First-principles data

Formula, Space group, Method, Remark, Result
Zn2TeSe, R3m, r2SCAN with spin–orbit coupling, "The undoped crystal's own electrons and holes change the coefficient by 10 μV/K or more up to 10¹⁸ per cm³ at 900 K, and the second set's often at heavier doping and lower temperature too. Those values hang on the gap, and on giving electrons and holes the same relaxation time. r2SCAN usually makes a gap too narrow. HSE06 gives these bands a gap of 1.26 eV", undoped electrical conductivity over relaxation time at 600 K 0.00093 ×10¹⁸ per Ω m s; undoped electrical conductivity over relaxation time at 900 K 0.024 ×10¹⁸ per Ω m s
Ag2CdSnS4, Pc, r2SCAN with spin–orbit coupling, "The undoped crystal's own electrons and holes change the coefficient by 10 μV/K or more up to 10¹⁸ per cm³ at 900 K, and the second set's often at heavier doping and lower temperature too. Those values hang on the gap, and on giving electrons and holes the same relaxation time. r2SCAN usually makes a gap too narrow. HSE06 gives these bands a gap of 1.59 eV", undoped electrical conductivity over relaxation time at 600 K 0.00073 ×10¹⁸ per Ω m s; undoped electrical conductivity over relaxation time at 900 K 0.027 ×10¹⁸ per Ω m s
NaSi, "C2/c, monoclinic", r2SCAN with spin–orbit coupling, -, σ/τ in the direction of maximum conductivity at zero doping and T = 900 K 0.0028 ×10¹⁸ per Ω m s; second-largest principal value of intrinsic σ/τ at 900 K 0.0017 ×10¹⁸ per Ω m s; intrinsic conductivity per relaxation time σ/τ at 900 K along the least conductive axis 0.00089 ×10¹⁸ per Ω m s
AgGaSeTe, "I212121, orthorhombic", HSE06 with spin–orbit coupling, -, a-axis electrical conductivity per relaxation time σ/τ of the undoped material at 600 K 2.9e-05 ×10¹⁸ per Ω m s; a-axis electrical conductivity per relaxation time σ/τ of the undoped material at 900 K 0.0027 ×10¹⁸ per Ω m s; intrinsic b-axis conductivity normalised by the relaxation time τ at 600 K 2.6e-05 ×10¹⁸ per Ω m s; intrinsic b-axis conductivity normalised by the relaxation time τ at 900 K 0.0024 ×10¹⁸ per Ω m s; undoped conductivity σ along lattice vector c divided by scattering time τ at 600 K 3e-05 ×10¹⁸ per Ω m s; undoped conductivity σ along lattice vector c divided by scattering time τ at 900 K 0.0028 ×10¹⁸ per Ω m s